Simulation summary

DFT (r2SCAN) predicts that YOsB2 (Pnma) has an elongation of the equilibrium crystal habit of 1.02, a particle flatness (Wulff model) of 1.134, a fractional area of the dominant set of symmetry-equivalent faces on the Wulff polyhedron of 22 %, an average surface energy γ_avg of the Wulff particle of 2.07 J m⁻², a formation energy E_f of 5 nm NPs of -0.419 eV atom⁻¹ and a sphericity of the Wulff shape of 0.95.
r²SCAN+rVV10 gives Ca2RhZn3 (R-3m) an elongation of the equilibrium crystal habit of 1.09, a particle flatness (Wulff model) of 1, a fractional area of the dominant set of symmetry-equivalent faces on the Wulff polyhedron of 29 %, an average surface energy γ_avg of the Wulff particle of 1.065 J m⁻², a formation energy E_f of 5 nm NPs of -0.253 eV atom⁻¹ and a sphericity of the Wulff shape of 0.97.